VMo3N4 (P-6m2, hexagonal), [0001], [1-100] shear strain component = +3.6% / DFT (PBEsol) / electron-phonon coupling constant λ: 0.673 / electrons' mean free path at 300 K: 4.740 nm
L12 TiPt3 (Pm-3m) / DFT (PBEsol) / electron-phonon coupling constant λ: 0.103 / electrons' mean free path at 300 K: 43.69 nm
Ti2NbPt (Fm-3m, cubic) / DFT (r2SCAN) / electron-phonon coupling constant λ: 0.598 / electrons' mean free path at 300 K: 3.013 nm
WB2 (Pmmn) / DFT (PBEsol) / electron-phonon coupling constant λ: 0.197 / electrons' mean free path at 300 K: 22.89 nm
V6GeAs (Pm-3, cubic) / DFT (r2SCAN) / electron-phonon coupling constant λ: 0.966 / electrons' mean free path at 300 K: 1.629 nm
ordered Zr1.5Ti1.5C2 (C2, monoclinic), lattice parameters set to Zr3Mo3C4 values / DFT (r2SCAN) / electron-phonon coupling constant λ: 0.510 / electrons' mean free path at 300 K: 2.704 nm
Zr3TaN4 (Pmm2, orthorhombic) / DFT (r2SCAN) / electron-phonon coupling constant λ: 0.521 / electrons' mean free path at 300 K: 5.784 nm
SrAg4In (F-43m), on the lattice of SrPt4In / DFT (r2SCAN) / electron-phonon coupling constant λ: 0.369 / electrons' mean free path at 300 K: 8.075 nm
Y2PtAg (Amm2) / DFT (r2SCAN) / electron-phonon coupling constant λ: 0.280 / electrons' mean free path at 300 K: 8.545 nm
ordered LiMg0.5Cd0.5 (Fm-3m, cubic), lattice parameters set to Li2MgIn values / DFT (r2SCAN) / electron-phonon coupling constant λ: 0.412 / electrons' mean free path at 300 K: 12.62 nm
CuAl3 (C2/m) / DFT (PBEsol) / electron-phonon coupling constant λ: 0.410 / electrons' mean free path at 300 K: 14.23 nm
Ba2In3Sn (Cm, monoclinic), lattice parameters set to Sr2In3Sn values / DFT (r2SCAN) / electron-phonon coupling constant λ: 0.582 / electrons' mean free path at 300 K: 3.885 nm
Cd5Cu (Pmmm, orthorhombic), lattice parameters set to Ag5Cu values / DFT (r2SCAN) / electron-phonon coupling constant λ: 0.293 / electrons' mean free path at 300 K: 23.00 nm
PtCu2Al4 (Cmmm, orthorhombic) / DFT (r2SCAN) / electron-phonon coupling constant λ: 0.265 / electrons' mean free path at 300 K: 22.35 nm
TiAs (P6_3/mmc, hexagonal), [11-20] axis strained uniaxially by +1.5% / DFT (PBEsol) / electron-phonon coupling constant λ: 0.170 / electrons' mean free path at 300 K: 7.642 nm
Ti6PtPd (Pm-3, cubic) / DFT (r2SCAN) / electron-phonon coupling constant λ: 0.699 / electrons' mean free path at 300 K: 1.572 nm
LaIrPt (Imma, orthorhombic), lattice parameters set to LaIrNi values / DFT (PBEsol) / electron-phonon coupling constant λ: 0.424 / electrons' mean free path at 300 K: 4.420 nm
Sc2ZrRu3Si3 (Amm2) / DFT (r2SCAN) / electron-phonon coupling constant λ: 0.445 / electrons' mean free path at 300 K: 4.181 nm
Au, [110] axis strained uniaxially by +1% / DFT (r2SCAN) / electron-phonon coupling constant λ: 0.213 / electrons' mean free path at 300 K: 30.29 nm; vs measured: unstrained Au (Fm-3m): electron–phonon coupling constant = 0.13 (femtosecond pump-probe reflectivity)
Zr2MoAu (Fm-3m, cubic) / DFT (r2SCAN) / electron-phonon coupling constant λ: 0.420 / electrons' mean free path at 300 K: 5.110 nm
WV3C4 (Pmm2, orthorhombic) / DFT (r2SCAN) (remark: doubtful) / electron-phonon coupling constant λ: 1.594 / electrons' mean free path at 300 K: 0.969 nm
TiAlTa2C4 (P2/m, monoclinic) / DFT (r2SCAN) / electron-phonon coupling constant λ: 0.469 / electrons' mean free path at 300 K: 7.581 nm
W2MoSi (Ama2, orthorhombic), lattice parameters set to V2MoSi values / DFT (PBEsol) / electron-phonon coupling constant λ: 0.355 / electrons' mean free path at 300 K: 10.46 nm
Mg2AuCu (Fm-3m, cubic) / DFT (r2SCAN) / electron-phonon coupling constant λ: 0.327 / electrons' mean free path at 300 K: 18.42 nm